DFT results

Formula; Symmetry; System; Functional; Result
PtSn2S6; C2/m; 2D sheet, 1-layer; r2SCAN+D3(BJ); electron affinity 4.88 eV
Be2HgZnSe4; Cm; -; r2SCAN+D3(BJ); static dielectric constant κ 11.2